According to ωB97X-D3(BJ), the gas-phase TS for protolytic formation of Rh(HCOO)(CO)2 from RhCl(CO)2 and HCOOH with release of HCl (on the S = 0 spin surface) has a bond-forming H···Cl distance of 1.38 Å and a Mayer bond order of the forming H-Cl bond of 0.76.
According to ωB97X-D3(BJ), the post-reaction complex of the silylation AlCl3 + SiH4 → Al(SiH3)Cl2 + HCl in the gas phase (multiplicity = 1) has a H–Cl separation for the bond created by the reaction of 1.29 Å and a Mayer bond order of the new H–Cl bond made by the reaction of 0.93.
According to ωB97X-D3(BJ), the reactant complex of the gas-phase silylation CuCl + SiHCl3 → Cu(SiCl3) + HCl (singlet) has a H–Cl separation for the bond created by the reaction of 4.15 Å and a Mayer bond order of the new H–Cl bond made by the reaction of 0.00.
At the ωB97X-D3(BJ) level, the transition state of the gas-phase reaction SiCl3(CH2CH2CH3) + Si(NH2)4 → Si(NH2)3(NHSiCl2(CH2CH2CH3)) + HCl (singlet path, step 1 of 2; second reactant: a molecular model of an amino group; surface modeled: silicon nitride) shows a H–Cl separation for the bond created by the reaction of 1.98 Å and a Mayer bond order of the new H–Cl bond made by the reaction of 0.24.
According to ωB97X-D3(BJ), the saddle point for HfCl4 + Si(OOH)(OSiH3)3 → Hf(OOSi(OSiH3)3)Cl3 + HCl on the gas-phase potential energy surface (singlet path; second reactant: a molecular model of a hydroperoxide; surface modeled: silica) (remark: another of the model's groups binds in the highest saddle, which may lie too low) has a bond-forming H···Cl distance of 1.41 Å and a Mayer bond order of the forming H-Cl bond of 0.70.
According to ωB97X-D3(BJ), the reactant-side complex (gas-phase protolysis, WOCl4 + CH3OH → WO(CH3O)Cl3 + HCl) (multiplicity = 1) has a H–Cl separation for the bond created by the reaction of 2.58 Å and a Mayer bond order of the new H–Cl bond made by the reaction of 0.00.
At the ωB97X-D3(BJ) level, the reactant complex of the gas-phase protolysis RuCl4 + CH3OH → Ru(CH3O)Cl3 + HCl (singlet) shows a H–Cl separation for the bond created by the reaction of 2.63 Å and a Mayer bond order of the new H–Cl bond made by the reaction of 0.00.
According to ωB97X-D3(BJ), the reactant complex of the gas-phase reaction HfCpCl3 + Si(OH)(NH2)3 → Hf(OSi(NH2)3)CpCl2 + HCl (singlet; second reactant: a molecular model of a silanol on nitride; surface modeled: silicon nitride) has a H–Cl separation for the bond created by the reaction of 2.72 Å and a Mayer bond order of the new H–Cl bond made by the reaction of 0.00.
At the ωB97X-D3(BJ) level, the transition state of the gas-phase reaction HfCp2Cl2 + cyclo[NHSiH2NHSiH2] → Hf(cyclo[NSiH2NHSiH2])Cp2Cl + HCl (singlet path; second reactant: a molecular model of a silazane ring of two Si; surface modeled: silicon nitride) shows a bond-forming H···Cl distance of 1.47 Å and a Mayer bond order of the forming H-Cl bond of 0.64.
According to ωB97X-D3(BJ), the protolysis transition state (TiCl4 + CH3CH(CH3)OH → Ti(CH3CH(CH3)O)Cl3 + HCl, gas phase) (on the S = 0 spin surface) has a bond-forming H···Cl distance of 1.48 Å and a Mayer bond order of the forming H-Cl bond of 0.60.
According to ωB97X-D3(BJ), the MoOCl4···B(OH)(OSiH3)2 precursor complex for gas-phase conversion to MoO(OB(OSiH3)2)Cl3 and HCl (singlet; second reactant: a molecular model of boron's hydroxyl; surface modeled: silica) has a H–Cl separation for the bond created by the reaction of 2.84 Å and a Mayer bond order of the new H–Cl bond made by the reaction of 0.00.
According to ωB97X-D3(BJ), the reactant complex (RC) of the silylation InCl3(g) + SiHCl3(g) → In(SiCl3)Cl2(g) + HCl(g) (multiplicity = 1) has a H–Cl separation for the bond created by the reaction of 3.12 Å and a Mayer bond order of the new H–Cl bond made by the reaction of 0.00.
At the ωB97X-D3(BJ) level, the MoCl5···Si(OH)(OSiH3)3 reactant complex leading to Mo(OSi(OSiH3)3)Cl4 and HCl in the gas phase (doublet; second reactant: a molecular model of a lone silanol; surface modeled: silica) shows a H–Cl separation for the bond created by the reaction of 2.76 Å and a Mayer bond order of the new H–Cl bond made by the reaction of 0.00.
At the ωB97X-D3(BJ) level, the reactant-side complex in the gas-phase protolytic ligand exchange TaCl5 + CH3CH(CH3)OH → Ta(CH3CH(CH3)O)Cl4 + HCl (multiplicity = 1) shows a H–Cl separation for the bond created by the reaction of 2.64 Å and a Mayer bond order of the new H–Cl bond made by the reaction of 0.00.
At the ωB97X-D3(BJ) level, the gas-phase reaction HCl + SiH(OSiH3)3 → H2 + SiCl(OSiH3)3 (second reactant: a molecular model of a hydride; surface modeled: silica) shows a reacting H-Cl bond length in reactant 1 of 1.28 Å, a MBO(H–Cl) for the reacting bond in the first reactant of 0.99, a r(Si-H) for the reacting bond of reactant 2 of 1.47 Å, a Mayer bond order of the reacting Si-H bond in the second reactant of 0.97 and a Hirshfeld charge q(Si) at the reaction centre of the second reactant of 0.56 e.
According to ωB97X-D3(BJ), the reactant-side complex (gas-phase protolysis, WOCl4 + N2H4 → WO(NH2NH)Cl3 + HCl) (multiplicity = 1) has a H–Cl separation for the bond created by the reaction of 2.64 Å and a Mayer bond order of the new H–Cl bond made by the reaction of 0.02.